Simulation summary

cubic AuCa6Sr2 (Fm-3m) was studied in r2SCAN, where its NN Ca–Au separation equals 2.92 Å and its NN Sr–Ca separation equals 4.09 Å.